{"formula": "Tl4Sc3NpTe8", "sg": "R-3m", "xc": "r²SCAN+rVV10 shifted to the HSE06 gap", "calculated absorption onset relative to the band gap [eV]": 0.58, "direct optical absorption onset E_onset at 10 μm⁻¹ [eV]": 1.74, "α_direct at λ = 589 nm [per μm]": 12, "ideal solar cell efficiency for a 0.5 μm thick absorber with direct absorption only [%]": 13.5}
{"formula": "aluminum rhodium neptunium oxide AlRhNpO6", "sg": "P4_2nm", "xc": "r²SCAN shifted to the HSE06 gap", "calculated absorption onset relative to the band gap [eV]": 0.16, "direct optical absorption onset E_onset at 10 μm⁻¹ [eV]": 3.02, "α_direct at λ = 589 nm [per μm]": 0.00, "ideal solar cell efficiency for a 0.5 μm thick absorber with direct absorption only [%]": 12.1}
{"formula": "ordered Cd0.5Zn0.5Te0.25Se0.75", "sg": "C2", "xc": "r²SCAN+rVV10 shifted to the HSE06 gap", "calculated absorption onset relative to the band gap [eV]": 0.07, "direct optical absorption onset E_onset at 10 μm⁻¹ [eV]": 3.20, "α_direct at λ = 589 nm [per μm]": 3.5, "ideal solar cell efficiency for a 0.5 μm thick absorber with direct absorption only [%]": 24.8}
{"formula": "cesium tantalum tungsten oxide Cs2TaW3O12", "sg": "C2", "xc": "r²SCAN+U shifted to the HSE06 gap", "calculated absorption onset relative to the band gap [eV]": 0.15, "direct optical absorption onset E_onset at 10 μm⁻¹ [eV]": 4.08, "α_direct at λ = 589 nm [per μm]": 2.9, "ideal solar cell efficiency for a 0.5 μm thick absorber with direct absorption only [%]": 26.5}
{"formula": "yttrium aluminum selenide YAlSe3", "sg": "Pm", "xc": "r²SCAN+rVV10 shifted to the HSE06 gap", "calculated absorption onset relative to the band gap [eV]": 0.04, "direct optical absorption onset E_onset at 10 μm⁻¹ [eV]": 3.68, "α_direct at λ = 589 nm [per μm]": 0.00, "ideal solar cell efficiency for a 0.5 μm thick absorber with direct absorption only [%]": 11.7}
{"formula": "Ge2MoO6", "sg": "C2/c", "xc": "r²SCAN+U shifted to the HSE06 gap", "calculated absorption onset relative to the band gap [eV]": 0.28, "direct optical absorption onset E_onset at 10 μm⁻¹ [eV]": 4.14, "α_direct at λ = 589 nm [per μm]": 1.5, "ideal solar cell efficiency for a 0.5 μm thick absorber with direct absorption only [%]": 16.9}
{"formula": "Ba4RhIr2O10", "sg": "Cmc21", "xc": "r²SCAN shifted to the HSE06 gap", "calculated absorption onset relative to the band gap [eV]": 0.07, "direct optical absorption onset E_onset at 10 μm⁻¹ [eV]": 1.40, "α_direct at λ = 589 nm [per μm]": 34, "ideal solar cell efficiency for a 0.5 μm thick absorber with direct absorption only [%]": 31.3}
{"formula": "C10H8FNO4", "sg": "P-1", "xc": "r²SCAN+rVV10 shifted to the HSE06 gap", "calculated absorption onset relative to the band gap [eV]": 0.08, "direct optical absorption onset E_onset at 10 μm⁻¹ [eV]": 2.52, "α_direct at λ = 589 nm [per μm]": 0.00, "ideal solar cell efficiency for a 0.5 μm thick absorber with direct absorption only [%]": 10.7}